| compound | case | method | remark | energy relative to the wurtzite phase [meV per formula unit] |
|---|---|---|---|---|
| rocksalt-structured AlN with 12.5% of its cation sites taken by Li and 25% by Si | σ = 0, single SQS configuration, Al30Si12Li6N48 | r2SCAN+rVV10 | this method missed its lab check | 344.1 |
| rocksalt-structured AlN with 12.5% of its cation sites taken by Ga and 12.5% by La | σ = 0, single SQS configuration, Al36Ga6La6N48 | DFT (PBEsol) | the same calculation in r2SCAN+rVV10 missed its lab check | 405.5 |